Simulation summary

* BP (F-43m) with Te on 6.25% of the P sites (2.7×10²¹ cm⁻³), periodic array of neutral dopants, at the undoped r2SCAN lattice, no spin-orbit coupling: HSE06 on r2SCAN geometries (remark: not checked against measurements) Fermi level above the conduction band edge (undoped host with as many electrons in rigid bands) 0.476 eV, density of states at the Fermi level (undoped host with as many electrons in rigid bands) 9.5e+21 per eV per cm³